First-principles data

titanite-type CaGe2O5 (C2/c) | mTASK | calculated bandgap energy: 4.62 eV
Mg2Ge2PBi3 (C2) | r²SCAN | volume: 30.7 Å³/atom
WVC2 (P-6) | r²SCAN | volume: 10.6 Å³/atom
MoTiAl2 (P4/mmm) | r²SCAN | formation enthalpy: -0.36 eV atom⁻¹
CaLaAuCu (Amm2), at the lattice parameters of CaLaPdCu | SevenNet-0 (machine-learned potential) | lowest zone-centre optic mode frequency (negative when imaginary): 69.15 cm⁻¹
MnNi7 (Fm-3m) | OFR2 (remark: doubtful: it includes the strain energy of another functional's geometry) | formation enthalpy: -0.06 eV atom⁻¹
CaZnSe2 (R-3m) | HSE | calculated bandgap energy: 2.51 eV
MgScCuZn (F-43m) | r²SCAN | volume: 16.7 Å³/atom
Mo3Ru4Al (Cmmm) | r²SCAN | volume: 14.2 Å³/atom
Mg2TiO4 (P-3m1) | r²SCAN | lowest zone-centre optic mode frequency (negative when imaginary): 94.55 cm⁻¹ | direction-averaged optical dielectric constant: 3.286 | mean long-wavelength refractive index: 1.813 | refractive index difference n_e − n_o: 0.063; vs lab value: Mg2TiO4 (cubic, Fd-3m): refractive index = 1.959 (at 589 nm)
Li2HfCl6 (R-3), ε_[11-20] = -1%, uniaxial | r²SCAN+D3(BJ) | volume: 22.1 Å³/atom
CaWO4 (P2/c) | r²SCAN | B_0: 84 GPa; vs lab value: CaWO4 (I41/a): bulk modulus = 78 GPa